r²SCAN+rVV10 run on otherwise H-covered InN(0001), reaction AlCH3(g) + NH2* → NH(AlH(CH3))* (insertion in a surface bond) at a surface In atom, H on three top atoms in four, a neighbouring In bears H, 1.30 nm² cell (remark: the surface rearranged as it relaxed) finished: interatomic distance of the newly created Al-N bond in the reaction product = 1.77 angstrom, interatomic distance of the newly created Al-H bond in the reaction product = 1.79 angstrom
r²SCAN+rVV10 run on (0001) surface of AlN, hydrogen-terminated away from the reaction site, reaction AlCl3(g) + NH2* → NH(AlCl2)* + HCl(g) (exchange with a surface group; the two bonds swap partners) at a surface Al atom, H on three top atoms in four, a neighbouring Al bears H, 1.00 nm² cell (remark: the surface rearranged as it relaxed) finished: interatomic distance of the newly created Al-N bond in the reaction product = 1.76 angstrom